{"formula": "Li3DyPd8Sn4", "sg": "Pm-3m", "xc": "r²SCAN", "volume per atom [Å³/atom]": 16.6}